| Crystal | Space group | System | Functional | Remark | Result |
|---|---|---|---|---|---|
| Pd4Au5 | I4/mmm | (110) surface, 12.0 Å film | LDA | - | workfunction 5.66 eV |
| PtSe6SnZr | P3m1 | Sb_Pt, 1-in-4 replacement | r2SCAN+D3(BJ) | - | cell length a 3.778 Å; unit-cell parameter c 17.93 Å; average nearest-neighbor distance at the 6-coordinate dopant site 2.719 Å; relative change in volume per atom 1.355 % |
| S6Sn2Te | P-31m | two-dimensional structure, 2-layer | TM | - | computed VBM–CBM gap 1.16 eV |
| BiPd2 | Cmc21 | - | SCAN+rVV10 | - | N(E) within ~0.4 eV of EF 0.363 states/eV per atom |
| Ga4Ir3Pt | P4/mmm | (110) face, 10.3 Å slab | PBEsol | - | surface energy per unit area 1.63 J m-2 |
| Ac4CoCl5 | C2/m | neutral Cl vacancy (6-fold site), 30-atom cell, from the pure elements | r2SCAN | - | formation energy 4.26 eV |
| Al6FeGa2 | P-62m | (10-10) face, 12.1 Å slab | LDA | - | N(E) within ~0.2 eV of EF 0.412 states/eV per atom; near-EF spin polarization 3.10 %; largest on-site spin moment 0.480 μB |
| InN4Sc3 | I4/mmm | (100) face, 4.5 Å slab | HSE06 | - | electron affinity 2.19 eV |
| Cu2S4SiZn | Pmn21 | In_Zn, 1-in-4 replacement | r2SCAN+D3(BJ) | - | M_tot per cell 1 μB; largest on-site spin moment 0.246 μB |
| Ag7Cu | Fm-3m | Co_Cu, 1-in-4 replacement | HSE06 | - | N(E) within ~0.4 eV of EF 0.231 states/eV per atom; near-EF spin polarization -2.19 %; M_tot per cell 2.053 μB; largest on-site spin moment 2.055 μB |
| Co9TiV2 | P4/mmm | neutral v_Co (site 1 of 4), 48-atom supercell | r2SCAN | - | N(E) within ~0.4 eV of EF 0.969 states/eV per atom |
| CsH2N | P21/m | (010) face, 10.4 Å slab | HSE12s | - | electron affinity 0.92 eV |
| Co4NbRh | F-43m | neutral N_i, 24-atom supercell | vdW-DF2 | - | N(E) within ~0.4 eV of EF 1.420 states/eV per atom; near-EF spin polarization -41.69 %; M_tot per cell 17.55 μB; largest on-site spin moment 1.226 μB |
| Zn3SSeTe | Pm | Bi substituting for Te (site 1 of 2), 1 in 4 | PBEsol | doubtful | substitution energy E_sub 1.83 eV |
| IrSbZr | P-42m | - | LDA | - | N(E) within ~0.4 eV of EF 0.338 states/eV per atom |
| BaIrRhSn2 | I-4m2 | - | HSE06 | - | computed VBM–CBM gap 0.00 eV |
| Ag2InY3 | P4/mmm | (110) face, 10.2 Å slab | HSE06 | - | computed VBM–CBM gap 0.00 eV |
| Au3In4Sn2 | I-4m2 | (100) face, 7.0 Å slab | HSEsol | doubtful: it includes the strain energy of another functional's geometry | surface energy per unit area 0.75 J m-2 |
| SiTe3Y | - | neutral V_Y in a sheet, pure-element reservoirs, 40-atom supercell | LDA | doubtful: it includes the strain energy of another functional's geometry | formation energy 6.72 eV |
| Ru7Ta6 | R-3m | neutral V_Ta (16-fold site), in the tantalum-rich limit, using a cell of 52 atoms | r2SCAN+SOC | doubtful: it includes the strain energy of another functional's geometry | formation energy 2.62 eV |
| Ru4V5W | P4/mmm | (110) face, 8.5 Å slab | r2SCAN | - | workfunction 4.77 eV |
| IrCu3 | P63/mmc | - | optB88-vdW | doubtful: it includes the strain energy of another functional's geometry | E_form 0.19 eV per atom |
| B6CaV2 | Immm | - | PBEsol | - | computed VBM–CBM gap 0.00 eV |
| Na2O7Te2 | Imma | - | SevenNet-0 (machine-learned potential) | - | volume 13.0 Å3/atom |